Computed values

r²SCAN+rVV10 gives a surface Hf atom (bonded to 6 O, and to N of the adsorbate; 3.0 Å below the adsorbate-free surface's top heavy atom) beside the adsorbed product of the step O-H* + Hf(NMe2)4 → O-Hf(NMe2)3* + HNMe2 on amorphous HfO2 with 6.7 OH per nm² (coverage 0.84 per nm²) (remark: one small patch, and a learned potential made the glass; the product may have lower forms) a d_min(Hf–O) of 2.06 Å, a largest bond length d(Hf–O) of 2.30 Å and a Hf–N(ads) bond length of 2.29 Å.